Calculated properties

| compound | space group | theory | average nearest-neighbor distance at the 6-coordinate Sn site [angstrom] |
|---|---|---|---|
| monoclinic Sn6STe5 | C2/m | GGA-PBEsol | 3.102 |
| monoclinic SnFe2I6 | C2/m | r2SCAN+rVV10 | 3.136 |
| monoclinic Sc4SnO8 | C2/m | r²SCAN | 2.084 |
| monoclinic HfSnS3Se | Cm | r2SCAN+D3(BJ) | 2.624 |
| monoclinic Sn7Se2Te5 | C2/m | GGA-PBEsol | 3.100 |
| monoclinic ZrSnBr8 | P2 | HSE06+D3 | 2.642 |
| monoclinic W2Sn2Te5Se3 | Pm | rVV10 | 3.002 |
| Sn2SeS | C2/m | r²SCAN | 2.959 |
| monoclinic Ge3SnO8 | P2/m | r²SCAN | 2.033 |
| monoclinic HfSnO4 | P2/c | r²SCAN | 2.072 |
| monoclinic Sn3SSe2 | C2/c | GGA-PBEsol | 2.940 |